Task: estimate the r2SCAN on HSE06 geometries result for the Cr(Ti) defect in tetragonal SrTiO3 (charge -1, spin 3/2, about C1 symmetry, nucleus: Ti with 6 O at 1.86 to 2.05 Å, 3.84 Å from the atom with the most spin, mean of 3 alike) (remark: hardly checked against measurements for such a metal; some of the distortion may be the host's own; its structure isn't quite that of the measured centre; in a test radical the isotropic part was over 25% off the all-electron value).
Answer: isotropic HFCC of titanium-47 0.90 MHz and axial component of the ⁴⁷Ti hyperfine tensor, (A∥ − a_iso)/2 -0.05 MHz

Q: What does DFT-HSE06 give for Y on Ti's site in rutile TiO2 (space group P42/mnm) (charge 0, spin 1/2, about C1 symmetry, nucleus: Ti with 6 O at 1.83 to 2.11 Å, 2.11 Å from the atom with the most spin)?
A: The isotropic HFCC of titanium-47 is 3.07 MHz, the axial component of the ⁴⁷Ti hyperfine tensor, (A∥ − a_iso)/2 is -0.20 MHz, the Voronoi spin population of the atom is -0.019 electrons, the Ns↑ − Ns↓ in the atom's PAW sphere is -0.001 electrons, the p-projected spin magnetization within the atom's PAW sphere is -0.003 electrons and the integrated d spin density inside the atomic PAW sphere is -0.017 electrons.